- 2H-WS2 (P63/mmc): LC-ωPBE calculated energy band gap 5.4 eV [observed: band gap 1.4 eV (bulk, indirect)]
- RbIrTe₂ (P-3m1, No. 164): r²SCANh calculated energy band gap 1.7 eV
- MoAl₂ (P2/m, No. 10): HSE03 calculated energy band gap 0.0 eV [observed: MoAl2 (phase not stated): band gap 0 eV (metallic, no gap)]
- Sc₄C₃ (I-43d, No. 220): HISS calculated energy band gap 1.4 eV
- Y₃ScP₄ (Pm-3m, No. 221): HSE06 calculated energy band gap 0.0 eV
- Li3PSe3S (Cm): HSE06 calculated energy band gap 3.1 eV
- BaTeWO₆ (P3, No. 143): RS-DDH calculated energy band gap 5.0 eV
- Y₃Ag₂Al (P4/mmm, No. 123): PBEsol calculated energy band gap 0.0 eV
- Ti₇GaN₂ (Fm-3m, No. 225): PBEsol calculated energy band gap 0.0 eV
- LaAuGa₆ (P4/mmm, No. 123), under 20 GPa pressure: HSE06 calculated energy band gap 0.0 eV
- La2Ag3Si (Pmm2), on the lattice of La2Pt3Si: HSE06 calculated energy band gap 0.0 eV
- BaPdO₃ (C2/m, No. 12): HSE06 calculated energy band gap 3.2 eV
- CaH4S2Br2 (C2/m): vdW-DF-cx calculated energy band gap 3.1 eV
- EuIr₃B₂ (P6/mmm, No. 191): HSE06 calculated energy band gap 0.0 eV
- Bi2O3 (P-421c): HSE06 calculated energy band gap 2.7 eV [observed: band gap 2.58 eV (β, indirect)]
- Ag2Cu (P63/mmc): PBEsol calculated energy band gap 0.0 eV